DFT results

bare Al(111) surface, surface Al atom (bonded to 9 Al, and to In of the adsorbate; 0.1 Å above the adsorbate-free surface's top heavy atom; one of 2 alike) beside reacted InMe3 (split into C2H6In (on Al) and CH3 (on Al)), coverage 0.91 per nm² by r2SCAN ΔSCF on r2SCAN+rVV10 geometries (remark: its lab check passed, but had no case like this; other products may be lower) → Al 2p3/2 core-level binding energy relative to EF (calibrated against one experimental peak) 72.51 eV, Al 2p3/2 binding energy shift relative to the substrate peak -0.14 eV, Al 2p3/2 initial-state shift vs. the substrate line -0.08 eV, final-state contribution to the Al 2p3/2 core-level shift relative to the substrate peak -0.06 eV
amorphous Al2O3 with 7.2 OH groups/nm², surface Al atom (bonded to 4 O; 3.0 Å below the adsorbate-free surface's top heavy atom) beside reacted Hf(NEtMe)4 (turned into C12H33HfN4 (with H from the slab, on O)), coverage 0.45 per nm² by r2SCAN ΔSCF on r2SCAN+rVV10 geometries (remark: its lab check passed, but had no case like this; one small patch, and a learned potential made the glass; the surface is metastable, as it has a lower form; its calibration, in a metal, may not carry over; other products may be lower) → Al 2p3/2 core-electron binding energy (CEBE) from the adsorbate-free substrate's vacuum level on a scale anchored to one measured line 79.30 eV
clean (110)-oriented NiAl surface, surface Al atom (bonded to 6 Ni and 2 Al, and to N of the adsorbate; 0.2 Å above the adsorbate-free surface's top heavy atom) beside intact adsorbed NH3, coverage 1.08 per nm² by PBEsol ΔSCF on r2SCAN+rVV10 geometries (remark: its lab check passed, but had no case like this; its calibration, in a metal, may not carry over) → Al 2p3/2 core-level binding energy relative to EF (calibrated against one experimental peak) 72.82 eV
clean (110)-oriented RuAl surface, surface Al atom (bonded to 6 Ru and 4 Al, and to B of the adsorbate; level with the adsorbate-free surface's top heavy atom) beside intact adsorbed BH3, coverage 1.00 per nm² by RPBE ΔSCF on r2SCAN+rVV10 geometries (remark: its lab check passed, but had no case like this; partly dissociated, with a bond stretched by over 18%; its calibration, in a metal, may not carry over) → Al 2p3/2 core-level binding energy relative to EF (calibrated against one experimental peak) 71.99 eV
clean (10-10)-oriented AlN surface, surface Al atom (bonded to 3 N, and to C of the adsorbate; 0.1 Å above the adsorbate-free surface's top heavy atom) beside reacted CF2 (split into CF (on Al and N) and F (on Al)), coverage 1.08 per nm² by HSE06 ΔSCF on r2SCAN+rVV10 geometries (remark: its lab check passed, but had no case like this; its calibration, in a metal, may not carry over; other products may be lower) → Al 2p3/2 core-electron binding energy (CEBE) from the adsorbate-free substrate's vacuum level on a scale anchored to one measured line 78.38 eV
α-cristobalite SiO2 (101) with silanol number αOH = 4.9 nm⁻² (single silanols), Al atom (bonded to 3 C, and to O of the surface) of intact adsorbed AlEt3, coverage 0.61 per nm² by HSE06 ΔSCF on r2SCAN+rVV10 geometries (remark: its lab check passed, but had no case like this; its calibration, in a metal, may not carry over) → Al 2p3/2 core-electron binding energy (CEBE) from the adsorbate-free substrate's vacuum level on a scale anchored to one measured line 77.48 eV